DFT results

formula; space group; case; theory; result
rhombohedral Mg₅SnTe₃; R3m, No. 160; -; HSE; calculated band-gap energy 1.20 eV
rhombohedral SrGa₂P₂; R3̄m, No. 166; temperature: 300; Boltzmann equation in PET-MAD, on a structure that the potential relaxed and DFT didn't; "mean phonon thermal conductivity κph at 300 K from the Peierls-Boltzmann equation with a learned interatomic potential 11.36 W/m-K; lattice contribution to the thermal conductivity at 300 K, maximum over all directions (Boltzmann transport, machine-learnt potential) 11.69 W/m-K; lattice contribution to the thermal conductivity at 300 K, minimized over direction (Boltzmann equation, ML interatomic potential) 10.71 W/m-K; ratio of κL along the most conductive direction to that along the least conductive at 300 K (Boltzmann transport, ML interatomic potential) 1.09; average lattice thermal conductivity without isotope scattering at 300 K from the Boltzmann transport equation with a machine-learned interatomic potential 11.61 W/m-K; mean relative phonon linewidth at 300 K (BTE, machine-learning potential) 1.0 %"
hexagonal NbS; P6̄m2, No. 187; -; r²SCAN; "modulus of rigidity 106 GPa; Young's modulus 267 GPa"
olivine-type LiScSiO₄; -; -; r²SCAN; E_form -3.23 eV/atom